Calculated properties

* (110)-oriented tetragonal ordered Sc0.8In0.2N surface (I4/mmm), film thickness 9.1 Å: r²SCAN average nearest-neighbor distance ⟨d_NN⟩ 2.197 angstrom, height difference between the highest and lowest nuclei in the film 6.944 angstrom, closest atom–atom distance 2.166 angstrom
* orthorhombic SnGeSi4O12 (C222): GGA-PBE (remark: doubtful: it includes the strain energy of another functional's geometry) E_mix (ref. GeSi2O6 and SnSi2O6, both C222) 3.303 meV per atom
* cubic WAl12 (Im-3), neutral H_i center, 26-atom supercell: GGA-PBE average DOS within approximately ±0.4 eV of the Fermi level 0.287 states/eV per atom
* orthorhombic LaPd2P2 (Fmmm): SevenNet-0 (machine-learned potential) volume per atom 17.9 A^3/atom
* orthorhombic MgIn (Cmmm), -2% biaxial strain in the (110) plane ({100} of the parent cubic lattice): GGA-PBE unit cell dimension a 4.516 angstrom, lattice constant b 4.725 angstrom, unit-cell parameter c 4.343 angstrom
* (11-20)-oriented rhombohedral CdPb surface (R-3m), film thickness 11.8 Å: GGA-PBEsol average DOS within approximately ±0.2 eV of the Fermi level 0.501 states/eV per atom
* (11-20)-oriented trigonal Al2GaP2As surface (P3m1), film thickness 3.9 Å: GGA-PBEsol electron affinity (EA) 3.82 eV
* (11-20)-oriented rhombohedral LaNi2Si surface (R-3m), film thickness 8.0 Å: GGA-PBE work function 3.66 eV